First-principles data

Task: estimate the PBEsol result for a neutral Ta vacancy (site 1 of 3) in a sheet of Ta3WSe8 (36-atom cell, from the pure elements).
Answer: defect formation energy 4.94 eV

Task: estimate the HSE06+D3(BJ) result for a neutral Se vacancy (site 8 of 8) in Pt5Se8Te2 in P3m1 (45-atom cell, from the pure elements) (remark: doubtful: it includes the strain energy of another functional's geometry).
Answer: defect formation energy 2.42 eV

Task: estimate the rev-vdW-DF2 result for a neutral Cu-on-Ca antisite defect in Ca₂Cu₂PAs in #187 (24-atom simulation cell, with respect to the elemental phases).
Answer: defect formation energy 3.53 eV

Task: estimate the HSE06 result for a neutral Ag vacancy (next to 9 Ag and 3 Se) in Ag5Se in P-62m (36-atom cell, Ag-rich) (remark: doubtful: it includes the strain energy of another functional's geometry).
Answer: defect formation energy 0.08 eV

Task: estimate the PBEsol result for a neutral At-on-Cd antisite defect in a sheet of CdAt₂ (36-site supercell, μ_At at the At-rich limit).
Answer: defect formation energy 0.96 eV

Q: What does r²SCAN give for a neutral Zn vacancy in CaZnIn in P31m (27-atom cell, from the pure elements)?
A: The defect formation energy is 0.97 eV.

Task: estimate the r²SCAN+D3(BJ) result for a neutral vanadium vacancy (8-fold site) in vanadium phosphide V₅P₃ in #193 (32-site supercell, μ_P at the P-rich limit).
Answer: defect formation energy -0.12 eV

Q: What does PBEsol give for a neutral S-on-Se antisite defect in Y₈NSe₃S₃ in #166 (30-atom simulation cell, with respect to the elemental phases)?
A: The defect formation energy is -0.56 eV.

Q: What does PET-MAD-S 1.6 (machine-learned potential) give for a neutral Mg-on-Bi antisite defect in Mg-Bi compound Mg₄Bi₃ in #220 (28-site supercell, μ_Bi at the Bi-rich limit)?
A: The defect formation energy is 1.97 eV.

Task: estimate the PBEsol result for a neutral Ag vacancy (site 1 of 2) in scandium silver gallium sulfide ScAg₂GaS₄ in #82 (32-atom simulation cell, with respect to the elemental phases).
Answer: defect formation energy 1.40 eV

Q: What does HSE06 give for a neutral vanadium-on-Ti antisite defect in Ti-V-Ru compound TiV₂Ru in #216 (32-atom simulation cell, with respect to the elemental phases) (remark: doubtful: it includes the strain energy of another functional's geometry)?
A: The defect formation energy is -0.15 eV.

Q: What does HSE06 give for a neutral Y-on-La antisite defect (site 2 of 3) in lanthanum yttrium oxide La₃YO₆ in #187 (30-atom simulation cell, with respect to the elemental phases) (remark: doubtful: it includes the strain energy of another functional's geometry)?
A: The defect formation energy is -0.09 eV.

Task: estimate the PBEsol result for a neutral Cu vacancy (9-fold site) in La3Cu4Zn7 in C2/m (28-atom cell, from the pure elements) (remark: doubtful: it relaxed to a cell whose proportions differ from the given one's by over 8%).
Answer: defect formation energy 0.72 eV

Q: What does r²SCAN give for a neutral Sb-on-P antisite defect (site 4 of 4) in In₇P₄Sb₃ in #1 (28-atom simulation cell, with respect to the elemental phases)?
A: The defect formation energy is 0.35 eV.

Q: What does HSE06 give for the neutral La self-interstitial in lanthanum iridium oxide La₆IrO₁₂ in #148 (38-atom simulation cell, with respect to the elemental phases) (remark: doubtful: it includes the strain energy of another functional's geometry)?
A: The defect formation energy is -4.57 eV.

Q: What does r²SCAN give for a neutral Au-on-Cu antisite (next to 1 Au and 11 Cu) in AuCu4 in Immm (35-atom cell, Cu-rich)?
A: The defect formation energy is -0.06 eV.

Q: What does PET-OMat-S+D3(BJ) (machine-learned potential) give for a neutral Zr vacancy in a sheet of ordered Zr₀.₅Ti₀.₅I₂ (36-atom simulation cell, with respect to the elemental phases)?
A: The defect formation energy is 1.06 eV.

Q: What does r²SCAN give for a neutral Fe-on-Al antisite defect in Fe-Al compound FeAl in #74 (36-site supercell, μ_Fe at the Fe-rich limit) (remark: doubtful: it includes the strain energy of another functional's geometry)?
A: The defect formation energy is -0.30 eV.

Q: What does MS1 give for the neutral Ti self-interstitial in titanium zirconium carbide Ti₄Zr₂C₅ in #166 (33-atom simulation cell, with respect to the elemental phases) (remark: doubtful: it includes the strain energy of another functional's geometry)?
A: The defect formation energy is 1.91 eV.

Task: estimate the r²SCAN result for neutral H in an interstitial position in vanadium carbide V₄C₃ in #65 (28-site supercell, μ_C at the C-rich limit).
Answer: defect formation energy -0.50 eV

Q: What does r²SCAN+D3(BJ) give for neutral H in an interstitial position in titanium molybdenum silicide Ti₄MoSi₃ in #65 (32-atom simulation cell, with respect to the elemental phases)?
A: The defect formation energy is -0.39 eV.

Task: estimate the r²SCAN-L result for a neutral Cd vacancy in Cd₂OTe in #122 (32-atom simulation cell, with respect to the elemental phases) (remark: doubtful: it includes the strain energy of another functional's geometry).
Answer: defect formation energy 2.14 eV

Task: estimate the HSE06 result for a neutral Si vacancy in Ti₂SiAs₃ in #115 (24-atom simulation cell, with respect to the elemental phases) (remark: doubtful: it includes the strain energy of another functional's geometry).
Answer: defect formation energy -0.10 eV

Q: What does r²SCAN+rVV10 give for a neutral Mo vacancy in Mo-Pt-Ni compound MoPtNi₂ in #139 (32-atom simulation cell, with respect to the elemental phases)?
A: The defect formation energy is 1.18 eV.

Task: estimate the r²SCAN result for neutral O in an interstitial position in CrZnSF₅ in #1 (32-atom simulation cell, with respect to the elemental phases).
Answer: defect formation energy -2.00 eV

Task: estimate the r²SCAN result for a neutral C vacancy in zirconium aluminum carbide Zr₅AlC₂ in #187 (32-atom simulation cell, with respect to the elemental phases).
Answer: defect formation energy 3.04 eV

Q: What does PET-OMat-S (machine-learned potential) give for neutral H in an interstitial position in MnGe₂Cl₆ in #12 (27-atom simulation cell, with respect to the elemental phases) (remark: doubtful: it includes the strain energy of another functional's geometry)?
A: The defect formation energy is 1.32 eV.

Task: estimate the r²SCAN result for a neutral Pd vacancy (site 1 of 4) in PtPd9Au2 in P4/mmm (24-atom cell, from the pure elements).
Answer: defect formation energy 1.07 eV

Q: What does r²SCAN give for the neutral In self-interstitial in In₅AlAs₅Sb in #156 (36-atom simulation cell, with respect to the elemental phases)?
A: The defect formation energy is 2.45 eV.

Task: estimate the HSE06+D3(BJ) result for a neutral S vacancy (site 4 of 7) in W₃VS₇Se in #6 (24-atom simulation cell, with respect to the elemental phases) (remark: doubtful: it includes the strain energy of another functional's geometry).
Answer: defect formation energy 4.05 eV

Task: estimate the PET-MAD-S 1.6 (machine-learned potential) result for a neutral Sn vacancy (next to 4 Cu) in Au-Cu-In-Sn compound Au₂Cu₃InSn₆ in #8 (36-atom simulation cell, with respect to the elemental phases).
Answer: defect formation energy 0.29 eV

Q: What does r²SCAN give for a neutral P-on-Ni antisite in La2Ir3NiP4 in P-4m2 (40-atom cell, from the pure elements)?
A: The defect formation energy is 0.36 eV.